| Compound | Space group | System | Method | Largest local spin magnetic moment μ_spin [μ_B] | experiment |
|---|---|---|---|---|---|
| VSeS | #187 | - | HSE03 | 1.085 | - |
| 6H-Ba3CaRu2O9 | - | neutral point defect V_Ru, 30-atom cell | r2SCAN | 1.665 | - |
| strontium zinc molybdenum oxide (Sr2ZnMoO6) | #87 | point defect Ta_Mo, 1 in 4 | PBEsol | 0.079 | - |
| sodium chromium selenide (NaCrSe2) | #166 | - | HSE06 | 3.210 | ordered moment 2.36 μB (for Cr, powder neutron diffraction) |